{"compound": "monoclinic SnAs₃Te₆", "space_group": "P2₁/m", "method": "r²SCAN+rVV10", "bare plasma frequency ω_pl [eV]": 1.51, "root-mean-square Fermi velocity [×10⁵ m/s]": 3.03, "ρλ [×10⁻¹⁶ Ω m²]": 72.4, "min. plasma freq. [eV]": 0.83, "largest principal plasma frequency [eV]": 2.13, "ρλ product along the best axis [×10⁻¹⁶ Ω m²]": 39.4}